cubic KO<sub>6</sub>RuSrTi (F-43m) was studied in DFT (r2SCAN), where its density equals 5.20 g/cm³ and its cohesive energy equals 5.50 eV/atom. monoclinic MnN<sub>5</sub>Zr<sub>3</sub> (C2/m) was studied in DFT (r2SCAN), where its density equals 5.71 g/cm³, its energy above competing phases equals 94 meV/atom, its cohesive energy equals 6.36 eV/atom and its states at Fermi level equals 0.25 per eV per atom. Within DFT (r2SCAN), ThVN3 (Pm-3m) is found to have a density of 9.48 g/cm³, an energy above competing phases of 107 meV/atom, a cohesive energy of 6.38 eV/atom and a states at Fermi level of 0.16 per eV per atom. Within DFT (r2SCAN), Zn2TiWN4 (R3m) is found to have a density of 8.27 g/cm³ and a cohesive energy of 5.04 eV/atom. Within DFT (r2SCAN), BiGaO3 (Pmc21) is found to have a density of 8.17 g/cm³ and a cohesive energy of 4.38 eV/atom. Within DFT (r2SCAN), orthorhombic In<sub>3</sub>S<sub>4</sub>Sb (Pnma) is found to have a density of 4.92 g/cm³, an energy above competing phases of 26 meV/atom and a cohesive energy of 3.34 eV/atom. monoclinic O<sub>4</sub>TiW (P2/m) was studied in r²SCAN+U, where its density equals 7.41 g/cm³ and its energy above competing phases equals 13 meV/atom. Within DFT (r2SCAN), rhombohedral Co<sub>3</sub>N<sub>4</sub>Ti<sub>2</sub>Y (R-3m) is found to have a density of 6.02 g/cm³, an energy above competing phases of 380 meV/atom, a cohesive energy of 5.51 eV/atom and a states at Fermi level of 0.44 per eV per atom. Within DFT (r2SCAN), CoRhSi (Cmcm) is found to have a density of 8.66 g/cm³, an energy above competing phases of 35 meV/atom, a cohesive energy of 5.49 eV/atom and a states at Fermi level of 0.55 per eV per atom. tetragonal IrPtSbSiSn (P4/nmm) was studied in r²SCAN+rVV10, where its density equals 11.00 g/cm³, its energy above competing phases equals 196 meV/atom, its cohesive energy equals 5.35 eV/atom and its states at Fermi level equals 0.31 per eV per atom. chalcopyrite copper aluminum selenide (I-42d) was studied in DFT (r2SCAN), where its density equals 4.77 g/cm³, its energy above competing phases equals -37 meV/atom and its cohesive energy equals 3.89 eV/atom. Measurements on it find a density of 4.69 g/cm³ (chalcopyrite, 298 K). cubic ordered Hf<sub>0.5</sub>Ti<sub>0.5</sub>Mn (Fm-3m) was studied in DFT (r2SCAN), where its density equals 8.57 g/cm³, its energy above competing phases equals 101 meV/atom, its cohesive energy equals 4.42 eV/atom and its states at Fermi level equals 1.35 per eV per atom. MgTa (Pm-3m) was studied in DFT (r2SCAN), where its density equals 9.30 g/cm³, its energy above competing phases equals 686 meV/atom, its cohesive energy equals 4.15 eV/atom and its states at Fermi level equals 0.85 per eV per atom. Within DFT (r2SCAN), tetragonal Be<sub>4</sub>CoNi<sub>3</sub> (I4/mmm) is found to have a density of 6.55 g/cm³, an energy above competing phases of -3 meV/atom, a cohesive energy of 4.66 eV/atom and a states at Fermi level of 0.17 per eV per atom. Within DFT (r2SCAN), trigonal Sn<sub>2</sub>V<sub>2</sub>Zn (P3m1) is found to have a density of 6.95 g/cm³, an energy above competing phases of 34 meV/atom, a cohesive energy of 3.55 eV/atom and a states at Fermi level of 0.36 per eV per atom. trigonal Cu<sub>3</sub>KNi<sub>5</sub> (P3) was studied in DFT (r2SCAN), where its density equals 5.78 g/cm³, its energy above competing phases equals 61 meV/atom, its cohesive energy equals 3.92 eV/atom and its states at Fermi level equals 0.85 per eV per atom.